Computed values

AM05 predicts that the CoGa2 (010) surface [Fddd] (slab thickness = 4.3 Å) (remark: doubtful: it includes the strain energy of another functional's geometry) has a γ_surf of 1.59 J/m2.